Computed values

Cu5Ni (P-3m1), (11-20) face, 6.3 Å film by HSE06 (remark: doubtful) -> work function 4.29 eV
Al2Ag4La (I4/mmm), (100) face, 3.5 Å film by PBEsol -> work function 4.30 eV
RhNb (P2/m), (001) face, 11.3 Å film by r2SCAN -> work function 4.27 eV
GaPt2Ti2Sb (I-42d), (110) face, 6.4 Å film by PBEsol -> work function 4.29 eV
Fe3Mn (P4/mmm), (110) face, 7.8 Å film by GAM (remark: doubtful) -> work function 4.37 eV
Ag2Pt, thin film exposing the (10-11) face, about 11 Å thick ({511} on the underlying cubic axes) by rev-vdW-DF2 -> work function 4.93 eV
AlCuNiTi, thin film exposing the (110) face, about 8 Å thick, with Pt for the outermost Al by HSEsol -> work function 4.80 eV
SrCu3Ge2 (C2/m), (100) surface, 21.3 Å film by HSE06 -> work function 3.85 eV
Cu5Sb (C2/m), (010) face, 5.6 Å film by PBEsol -> work function 4.62 eV
GaInTi4 (C2/m), (110) face, 11.4 Å film by r2SCAN -> work function 3.26 eV
CrInO2 (R-3m), (11-20) face, 6.0 Å film by PBEsol -> work function 4.01 eV
In5Au3Sb (Imm2), (010) face, 7.0 Å film by r2SCAN -> work function 4.14 eV
Ir2Ta (I41/amd), (101) face, 7.7 Å film by r2SCAN -> work function 4.56 eV
SrIrRh2Ga4 (R-3m), (10-10) surface, 6.1 Å film by r2SCAN+SOC -> work function 3.86 eV
PdMgF4, thin film exposing the (010) face, about 13 Å thick ({110} on the underlying tetragonal axes), with Cl for the outermost F by HSE06 -> work function 7.30 eV
ScPdAu4, (010) film, about 9 Å thick (on the ordered crystal's own axes), with Ag for the outermost Au by rev-vdW-DF2 -> work function 4.64 eV
Al2Fe5 (R-3m), (10-11) face, 10.2 Å film by LDA -> work function 4.16 eV
Pd3Te2 (R32), (0001) face, 10.6 Å film by SG4 -> work function 4.90 eV
Nb2Te3 (P21/m), (010) surface, 7.2 Å film by r2SCAN+SOC -> work function 4.95 eV
TiZnGa, (11-20) film, about 8 Å thick, with Pb for the outermost Ga by HSE06 -> work function 4.28 eV
SnAgSc (P63mc), (10-10) face, 3.9 Å film by TASK -> work function 3.54 eV
NiPdSb (F-43m), (110) face, 10.4 Å film by HISS -> work function 4.82 eV
AsP (C2/m), two-dimensional crystal, 5 layers by mBEEF -> work function 4.51 eV
Zr3C2 (R-3m), (11-20) face, 8.3 Å film by r2SCAN -> work function 2.99 eV
CoRu3WSi5 (P4mm), (110) face, 6.2 Å film by r2SCAN+rVV10 (remark: doubtful: the k-mesh, or the interpolation on it, may be too coarse) -> work function 4.92 eV
ZrMoSi (Pnma), (001) surface, 12.3 Å film by MS-B86bl -> work function 3.93 eV
CuPt3 (R-3m), (11-20) face, 4.1 Å film by r2SCAN -> work function 5.14 eV
NiZrSi (I4/mmm), (001) face, 12.9 Å film by r2SCAN -> work function 2.91 eV
Ag4La5 (C2/m), (010) face, 4.0 Å film by r2SCAN -> work function 2.67 eV
Ru2Sc3Mg (P4/mmm), (110) face, 6.8 Å film by optPBE-vdW -> work function 4.03 eV
BiSn2Ga (I-42d), (110) face, 9.1 Å film by r2SCAN -> work function 4.18 eV
NbPtGe (Pnma), (010) surface, 5.9 Å film by PBEsol -> work function 4.62 eV